First-principles data

DFT-HSE06 run on InAsO3 in Pnma, no. 62 finished: volume per atom = 12.5 A^3/atom